## orthorhombic AgCu₇ (001) (#47), terminated by a half layer of Ag, with Cu beneath
r2SCAN meta-GGA results
scalar surface stress ½ Tr f (positive if tensile): 1.8 N/m

## cubic ordered In₀.₇₅Al₀.₂₅As (100) (#215), terminated by a half layer of In, with 2 As beneath
r2SCAN+rVV10 results
scalar surface stress ½ Tr f (positive if tensile): 0.4 N/m